DFT results

Formula  Symmetry  System  Functional  Remark  Formation energy ΔE$_{f}$ with the Fermi level at the center of the bandgap [eV]
BaYCuTe$_{2}$Se  Cmcm  selenium vacancy, growth conditions most conducive to defect formation  r2SCAN+rVV10 with HSE06 band edges  further charges may be stable  2.76